Calculated properties

According to r²SCAN + T-matrix and Boltzmann transport, a substitutional Li dopant (Li<sub>Ge</sub>) in diamond-cubic germanium (defect charge -3, off-center Li resembling an interstitial next to a vacancy, scattering by free carriers excluded, 1e20 defects per cm³) (remark: this method missed its lab check on dopants that give free carriers; rough, as its electronic state depends on the k-points; rough, as an atom is too loosely held to be harmonic; sensitive to a small gap between the defect's levels) has a lattice thermal conductivity at 200 K of 28.3 W/(m K), a lattice thermal conductivity at 400 K of 18.3 W/(m K) and a lattice thermal conductivity at 600 K of 13.9 W/(m K). According to HSE06 (partly with r²SCAN force constants) + T-matrix and Boltzmann transport, a Te dopant on a C site (Te<sub>C</sub>) in 4H-carborundum (4H phase, carbon k position, q = +2, 1×10²⁶ defects/m³, orientation-averaged, no scattering by free electrons or holes) (remark: the same calculation in r2SCAN missed its lab check on dopants that give free carriers; the defect's scattering is probably a little low; from a small supercell, whose images affect the defect strongly) has a lattice thermal conductivity at 200 K of 207 W/(m K), a lattice thermal conductivity at 400 K of 115 W/(m K) and a lattice thermal conductivity at 600 K of 84.0 W/(m K). According to r²SCAN + T-matrix and Boltzmann transport, the N interstitial (N<sub>i</sub>) in zinc-blende boron monoarsenide (defects of charge -1 at 1 × 10²⁰ cm⁻³, no scattering by free electrons or holes) (remark: this method missed its lab check on dopants that give free carriers; rough, as an atom is too loosely held to be harmonic) has a lattice thermal conductivity at 200 K of 269 W/(m K), a lattice thermal conductivity at 400 K of 173 W/(m K) and a lattice thermal conductivity at 600 K of 136 W/(m K). At the HSE06 (partly with r²SCAN force constants) + T-matrix and Boltzmann transport level, H on As's site in zinc-blende GaAs [F-43m] (charge +2, H relaxed off the site, no free-carrier scattering, 1e20 defects/cm³) (remark: the same calculation in r2SCAN missed its lab check on dopants that give free carriers; the defect's scattering is probably a little low; rough, as an atom is too loosely held to be harmonic) shows a lattice thermal conductivity at 200 K of 19.2 W/(m K), a lattice thermal conductivity at 400 K of 12.5 W/(m K) and a lattice thermal conductivity at 600 K of 9.59 W/(m K). At the PBEsol (partly with r²SCAN force constants) + T-matrix and Boltzmann transport level, a Ru dopant on a Ga site (Ru<sub>Ga</sub>) in wurtzite gallium mononitride [P6<sub>3</sub>mc, hexagonal] (q = +1, defect density 1×10²⁰ cm⁻³, without phonon-carrier scattering, orientational average) (remark: the same calculation in r2SCAN missed its lab check on dopants that give free carriers; the defect's scattering is probably a little low; from a small supercell, whose images affect the defect strongly) shows a lattice thermal conductivity at 200 K of 201 W/(m K), a lattice thermal conductivity at 400 K of 101 W/(m K) and a lattice thermal conductivity at 600 K of 69.9 W/(m K). At the HSE06 (partly with r²SCAN force constants) + T-matrix and Boltzmann transport level, an In dopant on an Al site (In<sub>Al</sub>) in wurtzite aluminium nitride [P6<sub>3</sub>mc, hexagonal] (defect charge q = 0, n<sub>def</sub> = 1 × 10^20 cm^-3, orientation-averaged) (remark: the same calculation in r2SCAN missed its lab check) shows a lattice thermal conductivity at 200 K of 190 W/(m K), a lattice thermal conductivity at 400 K of 110 W/(m K) and a lattice thermal conductivity at 600 K of 78.7 W/(m K). According to PBEsol (partly with r²SCAN force constants) + T-matrix and Boltzmann transport, Nb on In's site in zinc-blende InP [F-43m] (charge +2, no free-carrier scattering, 1e20 defects/cm³) (remark: the same calculation in r2SCAN missed its lab check on dopants that give free carriers; the defect's scattering is probably a little low; from a small supercell, whose images affect the defect strongly) has a lattice thermal conductivity at 200 K of 27.4 W/(m K), a lattice thermal conductivity at 400 K of 15.7 W/(m K) and a lattice thermal conductivity at 600 K of 11.0 W/(m K). At the PBEsol (partly with r²SCAN force constants) + T-matrix and Boltzmann transport level, a Sb dopant on an Al site (Sb<sub>Al</sub>) in alpha-aluminum(III) oxide (q = +2, defect density 1×10²⁰ cm⁻³, without phonon-carrier scattering, orientational average) (remark: the same calculation in r2SCAN missed its lab check on dopants that give free carriers; the defect's scattering is probably a little low) shows a lattice thermal conductivity at 200 K of 42.8 W/(m K), a lattice thermal conductivity at 400 K of 20.0 W/(m K) and a lattice thermal conductivity at 600 K of 13.7 W/(m K). At the r²SCAN + T-matrix and Boltzmann transport level, Sb on As's site in zinc-blende InAs [F-43m] (neutral, 1e20 defects/cm³) (remark: this method missed its lab check; the host's gap nearly or wholly closes in this functional) shows a lattice thermal conductivity at 200 K of 29.9 W/(m K), a lattice thermal conductivity at 400 K of 14.3 W/(m K) and a lattice thermal conductivity at 600 K of 8.98 W/(m K). At the HSE06 (partly with r²SCAN force constants) + T-matrix and Boltzmann transport level, a Ge dopant on a Ga site (Ge<sub>Ga</sub>) in zinc-blende gallium monophosphide [F-43m, cubic] (defects of charge +1 at 1 × 10²⁰ cm⁻³, no scattering by free electrons or holes) (remark: the same calculation in r2SCAN missed its lab check on dopants that give free carriers; the defect's scattering is probably a little low) shows a lattice thermal conductivity at 200 K of 169 W/(m K), a lattice thermal conductivity at 400 K of 74.0 W/(m K) and a lattice thermal conductivity at 600 K of 45.2 W/(m K). At the PBEsol (partly with r²SCAN force constants) + T-matrix and Boltzmann transport level, a Sb dopant on a Si site (Sb<sub>Si</sub>) in beta-trisilicon tetranitride [P6<sub>3</sub>/m, hexagonal] (q = +1, defect density 1×10²⁰ cm⁻³, without phonon-carrier scattering, orientational average) (remark: the same calculation in r2SCAN missed its lab check on dopants that give free carriers; the defect's scattering is probably a little low; may not be converged in the phonon mesh; this method makes the pure crystal's conductivity far too high) shows a lattice thermal conductivity at 200 K of 78.3 W/(m K), a lattice thermal conductivity at 400 K of 48.9 W/(m K) and a lattice thermal conductivity at 600 K of 36.1 W/(m K). According to HSE06 (partly with r²SCAN force constants) + T-matrix and Boltzmann transport, a substitutional Co dopant (Co<sub>C</sub>) in cubic diamond (carbon) (defects of charge +1 at 1 × 10²⁰ cm⁻³, no scattering by free electrons or holes) (remark: the same calculation in r2SCAN missed its lab check on dopants that give free carriers; from a small supercell, whose images affect the defect strongly) has a lattice thermal conductivity at 200 K of 1140 W/(m K), a lattice thermal conductivity at 400 K of 592 W/(m K) and a lattice thermal conductivity at 600 K of 500 W/(m K). According to PBEsol (partly with r²SCAN force constants) + T-matrix and Boltzmann transport, a substitutional Zn dopant (Zn<sub>Si</sub>) in c-elemental silicon (defects of charge -2 at 1 × 10²⁰ cm⁻³, no scattering by free electrons or holes) (remark: the same calculation in r2SCAN missed its lab check on dopants that give free carriers) has a lattice thermal conductivity at 200 K of 114 W/(m K), a lattice thermal conductivity at 400 K of 56.8 W/(m K) and a lattice thermal conductivity at 600 K of 38.6 W/(m K). At the r²SCAN + T-matrix and Boltzmann transport level, an As dopant on a B site (As<sub>B</sub>) in c-boron nitride (electrically neutral, 1x10^20 defects/cc) (remark: this method missed its lab check) shows a lattice thermal conductivity at 200 K of 402 W/(m K), a lattice thermal conductivity at 400 K of 225 W/(m K) and a lattice thermal conductivity at 600 K of 198 W/(m K). According to HSE06 (partly with r²SCAN force constants) + T-matrix and Boltzmann transport, a vacancy on O's site in β-Ga2O3 [C2/m] (threefold (two tetrahedral Ga neighbors) O site, charge +2, no free-carrier scattering, 1e20 defects/cm³, averaged over directions) (remark: the same calculation in r2SCAN missed its lab check on dopants that give free carriers; the defect's scattering is probably a little low; a lower structure may have been missed; this charge state may not be the stable one) has a lattice thermal conductivity at 200 K of 18.0 W/(m K), a lattice thermal conductivity at 400 K of 9.41 W/(m K) and a lattice thermal conductivity at 600 K of 6.56 W/(m K). According to PBEsol (partly with r²SCAN force constants) + T-matrix and Boltzmann transport, Si on Be's site in wurtzite BeO [P63mc] (charge +2, no free-carrier scattering, 1e20 defects/cm³, averaged over directions) (remark: the same calculation in r2SCAN missed its lab check on dopants that give free carriers; the defect's scattering is probably a little low; the force constants are rough) has a lattice thermal conductivity at 200 K of 335 W/(m K), a lattice thermal conductivity at 400 K of 155 W/(m K) and a lattice thermal conductivity at 600 K of 106 W/(m K). According to r²SCAN + T-matrix and Boltzmann transport, a Hf dopant on a B site (Hf<sub>B</sub>) in c-boron monophosphide (off-centre Hf configuration, q = +1, n<sub>def</sub> = 1 × 10^20 cm^-3, phonon–electron scattering omitted) (remark: this method missed its lab check on dopants that give free carriers) has a lattice thermal conductivity at 200 K of 131 W/(m K), a lattice thermal conductivity at 400 K of 81.0 W/(m K) and a lattice thermal conductivity at 600 K of 63.9 W/(m K). According to PBEsol (partly with r²SCAN force constants) + T-matrix and Boltzmann transport, a Ta dopant on a Ga site (Ta<sub>Ga</sub>) in rhombohedral IGZO [R3m, rhombohedral] (ordered host, defect charge +2, defect density 1E20/cm³, carrier scattering of phonons omitted, direction-averaged) (remark: the same calculation in r2SCAN missed its lab check on dopants that give free carriers; the defect's scattering is probably a little low; the real, disordered material conducts heat much less well) has a lattice thermal conductivity at 200 K of 29.6 W/(m K), a lattice thermal conductivity at 400 K of 13.8 W/(m K) and a lattice thermal conductivity at 600 K of 9.02 W/(m K). According to r²SCAN + T-matrix and Boltzmann transport, a Cr dopant on a Si site (Cr<sub>Si</sub>) in zinc-blende GeSi (ordered configuration, charge state 0, spin S = 2/2, n<sub>def</sub> = 1 × 10²⁰ cm⁻³) (remark: this method missed its lab check; leaves out scattering by the defect's spin or reorientation; the real, disordered material conducts heat much less well) has a lattice thermal conductivity at 200 K of 70.0 W/(m K), a lattice thermal conductivity at 400 K of 41.0 W/(m K) and a lattice thermal conductivity at 600 K of 30.7 W/(m K). According to HSE06 (partly with r²SCAN force constants) + T-matrix and Boltzmann transport, Si on P's site in zinc-blende AlP [F-43m] (charge -1, no free-carrier scattering, 1e20 defects/cm³) (remark: the same calculation in r2SCAN missed its lab check on dopants that give free carriers; the defect's scattering is probably a little low; the change in the bonds probably reaches beyond the atoms calculated) has a lattice thermal conductivity at 200 K of 151 W/(m K), a lattice thermal conductivity at 400 K of 64.6 W/(m K) and a lattice thermal conductivity at 600 K of 40.8 W/(m K). At the r²SCAN + T-matrix and Boltzmann transport level, interstitial Li in MgO [Fm-3m] (charge +1, no free-carrier scattering, 1e20 defects/cm³) (remark: this method missed its lab check on dopants that give free carriers; the defect's scattering is probably a little low) shows a lattice thermal conductivity at 200 K of 64.5 W/(m K), a lattice thermal conductivity at 400 K of 32.4 W/(m K) and a lattice thermal conductivity at 600 K of 21.3 W/(m K).